Simulation summary

Formula	Space group	Theory	Density [g/cm³]	Mean distance to the nearest neighbour [Å]	Lattice constant a [Å]	Mean distance from the Zr site to its 16 nearest neighbours [Å]
YZrAl4	No. 216	PBEsol	4.303	2.850	7.632	3.199